Calculations on a surface Hf atom (bonded to 6 O, and to 2 C of the adsorbate; 1.1 Å below the adsorbate-free surface's top heavy atom) beside intact adsorbed C2H4 on pristine (1̄11) facet of m-HfO₂ (coverage 0.76 per nm²) with HSE06 ΔSCF on r2SCAN+rVV10 geometries (remark: its lab check passed, but had no case like this; less sure for a transition metal in a compound) yield a Hf 4f7/2 chemical shift referenced to the substrate's own Hf 4f7/2 line of 0.34 eV.